DFT results

hydroxylated hexagonal La2O3(0001), with 10.0 OH per nm², surface O atom (bonded to 3 La, and to Ti of the adsorbate; 1.0 Å below the adsorbate-free surface's top heavy atom) beside the adsorbed product of the step O-H* + TiCl4 → O-TiCl3* + HCl, coverage 0.83 per nm² by r²SCAN+rVV10 (remark: one of several forms of this termination; the surface is metastable, as it has a lower form; the product may have lower forms) => shortest bond length O-La 2.51 Å, longest bond length O-La 2.60 Å, bond length O-Ti (to the adsorbate) 1.77 Å